Computed values

Pb₃SnCs₄Sb₄ (space group P3m1, No. 156) | GGA-PBEsol (remark: doubtful) | static dielectric constant: 17
MgCaSrP₂ (space group Cmc2₁, No. 36) | r²SCAN | static dielectric constant: 15
potassium lanthanum sulfide (KLaS₂) (space group R-3m, No. 166), +1.5% uniaxial strain parallel to [1-100] | GGA-PBEsol | static dielectric constant: 13
ZnN₆ (space group C2, No. 5), +3% uniaxial strain parallel to [100] | r²SCAN | static dielectric constant: 5